DFT results

Crystal; Space group; Functional; Lowest optical-branch frequency at the BZ center (negative for an imaginary mode) [1/cm]
BaCaCdPAs; Cmc21; PET-OMAD-S (machine-learned potential); 59.19
Cs1 Cu1 F3; I4/mcm; PET-MAD-S 1.6 (machine-learned potential); 74.64
Hf2 Nb1 O8 Ti1; Cmmm; PBEsol; 69.02
Ir1 Ti1 V2; F-43m; PBEsol; 209.5
Al1 Rh2 Sc3; P4/mmm; PBEsol; 104.2
Ba2LuWO6; Fm-3m; PBEsol; 79.34
MoPt5Cu4; P4/mmm; EAM (force field); 36.20
Hf3 In1 Zn2; P4/mmm; PBEsol; 63.22